According to HSE06, Zr on the La site (Zr_La) in La3CuSiS7 (P63) (remark: further charges may be stable) has a (1+/0) donor level above the valence band of 2.01 eV and a (1+/0) donor level below the conduction band of 0.66 eV.